Simulation summary

FePt2 (I4_1/amd, No. 141), treated as non-magnetic by HSE12s -> calculated VBM–CBM gap 0.0 eV
Hf4Nb4Mo (I4/mmm, No. 139), -2.4% uniaxial strain parallel to [100] by r²SCAN -> unit-cell parameter c 3.367 angstrom, mass density 11.34 g/cm³, ⟨d_NN⟩ 2.806 angstrom, shortest Mo nearest-neighbour distance 2.816 angstrom, maximum first-shell bond length around molybdenum 2.816 angstrom, average strain perpendicular to the loading direction 0.802 %
BaEuIrZn6 (P3m1, No. 156) by HISS -> volume 21 Å³ per atom
RuNiCoGa (F-43m, No. 216) by MACE-MPA-0 (machine-learned potential) -> E_f 0.0 eV/atom
LuF3 (lutetium(III) fluoride) (P6_3/mmc, No. 194) by LC-ωPBE -> calculated smallest direct gap 15.68 eV
Ca4NiSe5 (R-3m, No. 166) by GGA-PBEsol -> volume 23 Å³ per atom
Ba2YAgO4 (P4/mmm), at 5 GPa by HSE -> volume change -5.428 %
Ga2AlN2P (P3m1, No. 156), P = 5 GPa by M06-SX -> calculated VBM–CBM gap 0.0 eV
CrPd9Ag2 (P4/mmm, No. 123), FM state by r²SCAN -> electronic DOS in a window of about ±0.4 eV centered on the Fermi energy 1.058 states/eV per atom, spin polarization near the Fermi level 24.68 %, maximum site-projected spin moment 3.380 μB
Pd3Al (Fm-3m) by PBEsol+DMFT -> largest screened d-shell local moment in the paramagnetic phase 0.013 μB, largest equal-time local magnetic moment of any d shell 0.678 μB, effective mass enhancement 1.031
CaSb (P63/mmc), +3% biaxial strain in the (0001) plane by WC (remark: doubtful: the k-mesh, or the interpolation on it, may be too coarse) -> volume 33 Å³ per atom
KClF6 (R-3m, No. 166), ε_biax = +1.6% in the (11-20) plane by HSE06+BSE -> lowest direct exciton binding energy 2.836 eV, excitation energy of the lowest-lying bright excitonic state 2.446 eV